Simulation summary

DFT-PBEsol gives a (100)-oriented surface of monoclinic InScN$_2$ [C2/m] (film 4.8 angstroms in thickness) a surface energy γ of 2.24 J/m².
DFT-PBE gives the (11-20) surface of NbMoN2 [P-6m2] (5.9 Å film) a work function φ of 3.70 eV.
DFT (r2SCAN) predicts that a neutral W vacancy (site 2 of 3) in NbW3S8 [Pmm2] (24-atom cell, from the pure elements) (remark: doubtful: it includes the strain energy of another functional's geometry) has a formation enthalpy of 5.36 eV.
hybrid DFT (HSE06) gives a sheet of GeBiSbTe4 [R3m] (1 layer) (remark: doubtful) an EA of 4.86 eV.
GFN1-xTB (tight binding) predicts that Sb substituting for Si (site 5 of 5) in GeSi5N8 [Pm] (10% Sb) (remark: doubtful) has a calculated largest gap near E$_F$ of 2.266 eV.
r2SCAN+D3(BJ)-ATM gives a sheet of BiIr2NbS8 [Pmn21] (1 layer) (remark: doubtful: it includes the strain energy of another functional's geometry) an E$_f$ of -0.60 eV atom⁻¹.
DFT-PBEsol gives the point defect C$_{As}$ (4-fold site) in rhombohedral Cd$_4$RbAs$_3$ [R$\bar{3}$m] (with 16.7% carbon) a unit-cell parameter a of 4.349 Å, a length of lattice vector c of 36.84 Å, an average nearest-neighbor distance at the 4-coordinate dopant site of 2.445 Å and a per-atom volume change ΔV/V$_0$ of -4.869 %.
DFT (r2SCAN) gives the point defect F$_{O}$ (site 4 of 4) in monoclinic sodium phosphate dibasic [P2$_1$] (1 of 16 replaced) (remark: doubtful) a ΔE$_{sub}$ of 3.16 eV.
DFT-PBE gives a (001)-cut slab of germanium oxide (about 11 Å thick, with sulfur in place of the outermost oxygen) an EA of 5.40 eV.
TPSS predicts that the neutral point defect H$_{i}$ in monoclinic hafnium titanate [Pc] (24-atom cell, chemical potentials of the pure elements) (remark: doubtful: it includes the strain energy of another functional's geometry) has a formation enthalpy of 1.17 eV.
DFT (LDA) predicts that hexagonal Sn$_3$CuAu$_2$ [P$\bar{6}$m2] has a DOS within ~0.4 eV of E$_F$ of 0.337 states/eV per atom.
DFT-PBEsol predicts that cubic ZnCuNi$_2$ [Fm$\bar{3}$m] (remark: doubtful: it includes the strain energy of another functional's geometry) has an E$_f$ of -0.10 eV atom⁻¹.
DFT (LDA) predicts that a neutral Pt-on-Ge antisite in PtGe2 [Pnnm] (24-atom cell) has a DOS within ~0.4 eV of E$_F$ of 0.423 states/eV per atom.
PBEsol+D3 gives a two-dimensional crystal of monoclinic MgCdCl4 [C2/m] (1 layer) a calculated min. direct gap of 4.444 eV.
DFT (LDA) gives the point defect Cl$_{S}$ (site 4 of 5) in trigonal W$_4$S$_5$Se$_3$ [P3m1] (1 of 15 replaced) a calculated largest gap near E$_F$ of 0.375 eV and a calculated E$_{gap}$ (HOMO-LUMO) of 0.000 eV.
PET-OMat-S (machine-learned potential) predicts that orthorhombic VTaTi$_2$ZrN$_5$ [Imm2] has a highest Gamma-point phonon wavenumber of the calculated cell of 580.6 cm⁻¹.